First-principles data

Calculations on Mg5Pd6Bi [Cmmm] with r²SCAN yield a mean imaginary part of the interband dielectric function from 800 to 2500 nm of 37.
With r²SCAN, we obtain for SrIr3Ge7 (strontium iridium germanide) [R-3c] a mean imaginary part of the interband dielectric function from 800 to 2500 nm of 20.
With r²SCAN, we obtain for SnAs3 (tin arsenide) [R-3m] a mean imaginary part of the interband dielectric function from 800 to 2500 nm of 19.
Calculations on TiIr3Ga2 intermetallic [P4/mmm] with r²SCAN yield a mean imaginary part of the interband dielectric function from 800 to 2500 nm of 19.
With r²SCAN, we obtain for Sc4Rh2ZnGa [R-3m] a mean imaginary part of the interband dielectric function from 800 to 2500 nm of 29.
With r²SCAN, we obtain for CGe3Y5 [P6_3/mcm] a mean imaginary part of the interband dielectric function from 800 to 2500 nm of 21.
Calculations on TiW intermetallic [P4/nmm] with r²SCAN yield a mean imaginary part of the interband dielectric function from 800 to 2500 nm of 35.
With r²SCAN, we obtain for Ti4MoCo3 [P4/mmm] a mean imaginary part of the interband dielectric function from 800 to 2500 nm of 34.
With r²SCAN, we obtain for FeRhPt2 intermetallic [P4/mmm] a mean imaginary part of the interband dielectric function from 800 to 2500 nm of 51.
With r²SCAN, we obtain for IrNb4S8 [P63/mmc] a mean imaginary part of the interband dielectric function from 800 to 2500 nm of 13.
Calculations on ScFe2C2 (scandium iron carbide) [Fddd] with r²SCAN yield a mean imaginary part of the interband dielectric function from 800 to 2500 nm of 28.
Calculations on Hf2Al3Ge2 [C2/m] with r²SCAN yield a mean imaginary part of the interband dielectric function from 800 to 2500 nm of 35.
With r²SCAN, we obtain for Mg3TiIr4 intermetallic [P4/mmm] a mean imaginary part of the interband dielectric function from 800 to 2500 nm of 18.
With r2SCAN+rVV10, we obtain for PSeTe2Y4 [P2/m] a mean imaginary part of the interband dielectric function from 800 to 2500 nm of 15.
With r²SCAN, we obtain for Cu5Au5Al2 intermetallic [C2/m] a mean imaginary part of the interband dielectric function from 800 to 2500 nm of 35.
With r2SCAN+rVV10, we obtain for Pd2TiTe6 (palladium titanium telluride) [C2/m] a mean imaginary part of the interband dielectric function from 800 to 2500 nm of 23.
Calculations on Ru4Al13 [C2/m] with r²SCAN yield a mean imaginary part of the interband dielectric function from 800 to 2500 nm of 14.
With r²SCAN, we obtain for Sc2Pd3Ag3 [P63/mmc] a mean imaginary part of the interband dielectric function from 800 to 2500 nm of 37.
With r2SCAN+rVV10, we obtain for SrScSb [P4/nmm] a mean imaginary part of the interband dielectric function from 800 to 2500 nm of 12.
With r²SCAN, we obtain for Zr3Co2PtAl3 [P-62m] a mean imaginary part of the interband dielectric function from 800 to 2500 nm of 25.
Calculations on Zr2W2C3 [C2/m] with r²SCAN yield a mean imaginary part of the interband dielectric function from 800 to 2500 nm of 28.
With r²SCAN, we obtain for MoMnIr6 intermetallic [P4/mmm] a mean imaginary part of the interband dielectric function from 800 to 2500 nm of 59.
Calculations on TiVCr intermetallic [I4mm] with r²SCAN yield a mean imaginary part of the interband dielectric function from 800 to 2500 nm of 32.
Calculations on Ti4FeRh5 intermetallic [P4/mmm] with r²SCAN yield a mean imaginary part of the interband dielectric function from 800 to 2500 nm of 31.